DFT results

- wurtzite GaN (P63mc), Mn on Ga's site next to Zn on Ga's site, charge -1, spin 2, about Cs symmetry, nucleus: Ga with 4 N at 1.95 Å, 3.2 Å from the atom with the most spin, mean of 2 alike: DD-PBE0 on HSE06 geometries ⁶⁹Ga quadrupolar coupling constant CQ -2.00 MHz, local spin population from Voronoi analysis 0.004 electrons
- beta-Ga2O3, Be–In defect pair (BeGa–InGa), charge 0, spin 1/2, on the Ga site with 4 O at a mean 1.84 Å and the Ga site with 6 O at a mean 2.00 Å, about C1 symmetry, nucleus: Ga with 4 O at 1.83 to 1.87 Å, 3.15 Å from the atom with the most spin: DFT-HSE06 ⁶⁹Ga quadrupolar coupling constant CQ 21.4 MHz, asymmetry parameter η 0.35, local spin population from Voronoi analysis -0.001 electrons, atomic p spin population ρp (PAW sphere) -0.001 electrons